Calculated properties

formula	space group	case	functional	remark	result
Hf2 S1 Se4 Sn2 Te3	P1, no. 1	-	DFT (PBEsol)	-	hole mass (harmonic mean over directions) 0.719 m_e
Ag1 B2 F8 Rb1	Amm2, no. 38	-	DFT (PBEsol)	doubtful	hole mass (harmonic mean over directions) 5.052 m_e
O3 Sn1 Zn1	R32, no. 155	-	DFT (LDA)	-	hole mass (harmonic mean over directions) 1.641 m_e; shear modulus (Hill average) 64.43 GPa; Young's modulus (Hill average) 173.1 GPa; elastic constant C11 301.3 GPa; elastic constant C12 168.7 GPa; elastic constant C13 120.8 GPa
Cu2 S2 Se2 W1	P2, no. 3	-	DFT (LDA)	-	hole mass (harmonic mean over directions) 0.771 m_e
Li4Ta3NbO12	R3	-	DFT (PBEsol)	doubtful	hole mass (harmonic mean over directions) 2.715 m_e
Ba4 O12 Pb1 Sn1 Zr2	I4/mmm, no. 139	-	DFT (r2SCAN)	doubtful	hole mass (harmonic mean over directions) 1.952 m_e
Ge3SnSi2N8	Pm	-	optB86b-vdW	doubtful	hole mass (harmonic mean over directions) 1.772 m_e
Bi1 S3 Sb1	Cm, no. 8	two-dimensional (2D) nanosheet, 1 layer	PBE+D3(BJ)	-	hole mass (harmonic mean over directions) 1.467 m_e